crystal, system, method, remark, result
gaseous Mo(CO)2(CNMe), name: dicarbonyl(methyl isocyanide)molybdenum, ωB97M-V//ωB97X-D3(BJ), "not checked against measurements; unsure, as CCSD(T) disagrees; a ground state's spin is unsure", adiabatic ionization potential 6.58 eV
gaseous WHCl5, name: pentachlorohydridotungsten, B2GP-PLYP-D3(BJ)//ωB97X-D3(BJ), not checked against measurements, adiabatic ionization energy (AIE) including structural rearrangement of the cation 7.47 eV; vertical EA 3.19 eV; adiabatic EA 3.66 eV; E(neutral) − E(anion) at the anion's equilibrium geometry 3.78 eV
gaseous GeH(AsH3), name: (arsine)hydridogermanium, ωB97M-V//ωB97X-D3(BJ), not checked against measurements, adiabatic ionization potential 6.66 eV
gaseous SnOF, name: fluorooxotin, ωB97M-V//ωB97X-D3(BJ), not checked against measurements; a ground state's spin is unsure, adiabatic ionization potential 10.23 eV
gaseous CBr3, name: tribromomethyl radical, B2GP-PLYP-D3(BJ)//ωB97X-D3(BJ), -, adiabatic ionization potential 7.74 eV
gaseous C4HF6 (SMILES F[C]1C(F)C(F)(F)C1(F)F), -, ωB97M-V//ωB97X-D3(BJ), not checked against measurements, adiabatic ionization potential 9.44 eV
gaseous GeH(NCMe), name: (acetonitrile)hydridogermanium, ωB97M-V//ωB97X-D3(BJ), not checked against measurements, adiabatic ionization potential 6.01 eV
gaseous Re(OH)4, name: tetrahydroxorhenium, ωB97M-V//ωB97X-D3(BJ), not checked against measurements, adiabatic ionization potential 7.22 eV; vertical EA 1.10 eV
gaseous SiClI3, name: chlorotriiodosilane, PBE0-D3(BJ)//ωB97X-D3(BJ), not checked against measurements, adiabatic ionization energy (AIE) including structural rearrangement of the cation 9.12 eV; vertical EA 0.76 eV; adiabatic EA 1.75 eV; E(neutral) − E(anion) at the anion's equilibrium geometry 2.77 eV
gaseous Al(NH2), name: amidoaluminium, B2GP-PLYP-D3(BJ)//ωB97X-D3(BJ), not checked against measurements, adiabatic ionization potential 8.34 eV
gaseous AlMe(nPr), name: methyl(propyl)aluminium, ωB97M-V//ωB97X-D3(BJ), -, adiabatic ionization potential 5.72 eV
gaseous FeBr(CO)4, name: bromotetracarbonyliron, r2SCAN-D4//ωB97X-D3(BJ), not checked against measurements; a ground state's spin is unsure, adiabatic ionization potential 8.34 eV
gaseous AsEt2, name: diethylarsenic, r2SCAN-D4//ωB97X-D3(BJ), -, adiabatic ionization potential 7.44 eV
gaseous SbH(OEt), name: ethoxohydridoantimony, ωB97M-V//ωB97X-D3(BJ), not checked against measurements, adiabatic ionization potential 7.61 eV
gaseous Ni(MeCp), name: (methylcyclopentadienyl)nickel, ωB97M-V//ωB97X-D3(BJ), a ground state's spin is unsure, adiabatic ionization potential 6.71 eV
gaseous MnCl(CO)4, name: tetracarbonylchloromanganese, ωB97M-V//ωB97X-D3(BJ), not checked against measurements; far from the other functionals, adiabatic ionization potential 7.27 eV
gaseous HBr, name: hydrogen bromide, ωB97M-V//ωB97X-D3(BJ), not checked against measurements, adiabatic ionization potential 11.46 eV
gaseous CH2F, name: fluoromethyl radical, r2SCAN-D4//ωB97X-D3(BJ), -, adiabatic ionization potential 9.26 eV
gaseous LaFCl2, name: dichlorofluorolanthanum, B2GP-PLYP-D3(BJ)//ωB97X-D3(BJ), not checked against measurements, adiabatic ionization potential 9.99 eV; vertical EA 1.17 eV; adiabatic EA 1.23 eV; E(neutral) − E(anion) at the anion's equilibrium geometry 1.39 eV
gaseous CH3OCH, -, ωB97M-V//ωB97X-D3(BJ), not checked against measurements, adiabatic ionization potential 8.25 eV
gaseous Al(nPr)Cl, name: chloro(propyl)aluminium, B2GP-PLYP-D3(BJ)//ωB97X-D3(BJ), -, adiabatic ionization potential 6.59 eV
gaseous GeH(CO), name: carbonylhydridogermanium, ωB97M-V//ωB97X-D3(BJ), not checked against measurements, adiabatic ionization potential 7.59 eV
gaseous BH(iPr), name: hydrido(isopropyl)boron, ωB97M-V//ωB97X-D3(BJ), not checked against measurements, adiabatic ionization energy (AIE) including structural rearrangement of the cation 6.47 eV
gaseous Hdmap, name: 1-dimethylamino-2-propanol, r2SCAN-D4//ωB97X-D3(BJ), -, adiabatic ionization potential 7.26 eV